hexagonal ZrRaSe3 (space group P63cm) / HSE / calculated E_gap: 0.46 eV
tetragonal Sn2HgCu2Mg (space group P-4m2) / r²SCAN / ΔHf: -0.04 eV/atom